{"compound": "monoclinic RuPdKF₇", "space_group": "#15", "method": "r2SCAN", "E_f [eV atom⁻¹]": -2.07}
{"compound": "tetragonal Pt₃GdSi", "space_group": "#99", "method": "PBE", "E_f [eV atom⁻¹]": -1.07}